First-principles data

We ran LAK on r2SCAN geometries on a Zn atom (bonded to 4 O at 1.90 to 2.10 Å) in a-InGaZnO₄ at a low density of 4.75 g/cm³ (defect-free, quenched sample 4) (remark: such values missed their lab check; a learned potential made the glass) and found that its ⁶⁷Zn quadrupolar coupling constant C_Q is 16.3 MHz.